{"formula": "RuCl2(CO)3 adsorbed on Ru(0001) with an O precoverage of 7.9 nm⁻²", "case": "1.02 nm² of surface per periodic cell", "xc": "optB88-vdW//rev-vdW-DF2", "remark": "the same calculation in rev-vdW-DF2 missed its lab check on clean surfaces", "ΔE_ads (negative for stable adsorption) [eV]": -2.76}